DFT results

crystal; system; functional; remark; result
Si–O bond cleavage in Si(OH)₃-OSiH₃ (a cluster model of SiO₂) by H₃PO₄ in aqueous solution; extra explicit waters: 4, etchant: 1 M, mechanism: associative; ωB97M-V/SMD//B3LYP-D4; this method missed its lab check; "Gibbs energy of the reactant complex relative to the separated reactants (25 °C) 25.6 kJ/mol; Gibbs energy of the intermediate relative to the separated reactants (adduct, 25 °C) 54.5 kJ/mol; Gibbs energy of the second transition state relative to the separated reactants (Si-O breaks and H transfer, 25 °C) 72.1 kJ/mol; Gibbs energy of the product complex relative to the separated reactants (25 °C) 27.4 kJ/mol"
amorphous In-Ga-O with In:Ga = 2:1; "In atom (bonded to 5 O and 1 H; to 6 O without the defect; 1.97 Å from the defect) at an O vacancy holding one H (charge +1; as H on metal; the missing O was bonded to 4 In; nearest metals In at 2.2 Å, In at 2.2 Å, In at 2.5 Å, In at 2.6 Å and Ga at 3.6 Å)"; HSE06 on r²SCAN geometries; "such values missed their lab check, which had only other elements; a learned potential made the glass"; quadrupole coupling C_Q of ¹¹⁵In -100 MHz